S3SeZn4 (space group Pmn2_1) by DFT-HSE06 => calculated direct gap E_g^dir 3.21 eV
ClO3PmTi (space group C2/m) by DFT-HSE06 (remark: 4f levels left out) => calculated direct gap E_g^dir 5.07 eV, calculated band gap with SOC 5.04 eV